Sr3Zn4Sn2 (C2/m) / r2SCAN / DOS at the Fermi level (SOC included): 0.37 per eV per atom
BiPtSe (P2_13, cubic) / r2SCAN / absorption cross section per particle volume (C_abs/V) for a small sphere immersed in water, 400 to 700 nm: 13 μm²/μm³ / absorption cross section per particle volume (C_abs/V) for a small sphere immersed in water, 700 to 1350 nm: 6.1 μm²/μm³
Nb3W(PO4)6 (R3, rhombohedral) / r²SCAN+U / bulk-to-shear modulus ratio: 1.62 / longitudinal acoustic velocity: 5.73 km/s / sound velocity v_T (shear mode): 3.34 km/s / average elastic wave velocity v_m: 3.70 km/s / Debye temperature: 454 K / minimum lattice thermal conductivity κ_min: 1.2 W/mK
GaAtCl (C2/m) / HSE06 / computed energy gap: 2.46 eV